Simulation summary

Na2GeO3 (Cmc21) by r²SCAN -> shear modulus 30 GPa, tensile modulus 78 GPa
orthorhombic LaNi4Si (Cmmm) by DFT-LDA -> shear modulus 61 GPa, tensile modulus 163 GPa
Ga3AsSe3 (Cm) by r²SCAN+rVV10 -> shear modulus 29 GPa, tensile modulus 72 GPa
AcMg2Si2 (P4/mmm) by r²SCAN -> shear modulus 51 GPa, tensile modulus 122 GPa
trigonal ZrTiInN (P-3m1) by r²SCAN -> shear modulus 94 GPa, tensile modulus 232 GPa
tetragonal Zr5Co4Ni (P4/mmm) by r²SCAN -> shear modulus 57 GPa, tensile modulus 149 GPa
monoclinic Sn3WO6 (C2/c) by r²SCAN+U -> shear modulus 17 GPa, tensile modulus 43 GPa
rhombohedral LiSb2Te4 (R-3m) by r²SCAN+D4 -> shear modulus 16 GPa, tensile modulus 40 GPa
hexagonal HoHg3 (P6_3/mmc) by r²SCAN -> shear modulus 19 GPa, tensile modulus 51 GPa
Gd3Ru2In4 (P-6) by r²SCAN -> shear modulus 31 GPa, tensile modulus 83 GPa
rhombohedral TlHf5N4 (R-3m) by r²SCAN -> shear modulus 103 GPa, tensile modulus 264 GPa
BaCd2Sb2 (P-3m1) by r²SCAN+rVV10 -> shear modulus 19 GPa, tensile modulus 50 GPa
Ba4Zr3TiO12 (Im-3m) by r²SCAN+rVV10 -> shear modulus 103 GPa, tensile modulus 256 GPa
Fe2CoB2 (Cmmm) by r²SCAN -> shear modulus 146 GPa, tensile modulus 352 GPa
monoclinic CaMg2F6 (C2/m) by r²SCAN -> shear modulus 35 GPa, tensile modulus 90 GPa
rhombohedral ScHf4N5 (R-3m) by r²SCAN -> shear modulus 171 GPa, tensile modulus 423 GPa
Pb2Bi2S5 (Pnma) by r²SCAN+rVV10 -> shear modulus 15 GPa, tensile modulus 40 GPa
rhombohedral MoPd3 (R-3m) by r²SCAN+rVV10 -> shear modulus 59 GPa, tensile modulus 162 GPa
Sc2Rh3Au3 (P4mm) by r²SCAN -> shear modulus 68 GPa, tensile modulus 180 GPa
Cu2B2SeS3 (C2) by r²SCAN -> shear modulus 64 GPa, tensile modulus 163 GPa
triclinic Lu17Al6RuO36 (P1) by r²SCAN -> shear modulus 78 GPa, tensile modulus 202 GPa
triclinic Cu2C3S3 (P-1) by r²SCAN+rVV10 -> shear modulus 25 GPa, tensile modulus 66 GPa
tetragonal CuAu8 (I4/mmm) by r²SCAN -> shear modulus 21 GPa, tensile modulus 59 GPa
rhombohedral YMoF6 (R-3) by r²SCAN+U -> shear modulus 14 GPa, tensile modulus 23 GPa
orthorhombic Sr3MgZn7 (Cmcm) by r²SCAN -> shear modulus 14 GPa, tensile modulus 38 GPa
tetragonal TlGaTe2 (I4/mcm) by r²SCAN+rVV10 -> shear modulus 17 GPa, tensile modulus 43 GPa
cubic GdCu4Au (F-43m) by r²SCAN -> shear modulus 43 GPa, tensile modulus 117 GPa
Nb2PtAl3 (P63/mmc) by r²SCAN+rVV10 -> shear modulus 116 GPa, tensile modulus 287 GPa
orthorhombic Ca3Pb2O7 (Cmc2_1) by r²SCAN -> shear modulus 50 GPa, tensile modulus 132 GPa
orthorhombic Sr23YZr4O32 (Cmmm) by r²SCAN -> shear modulus 58 GPa, tensile modulus 143 GPa
tetragonal LaNiSi3 (I4mm) by r²SCAN -> shear modulus 73 GPa, tensile modulus 181 GPa
tetragonal Y4Co3Ga16 (P4/mmm) by r²SCAN -> shear modulus 66 GPa, tensile modulus 161 GPa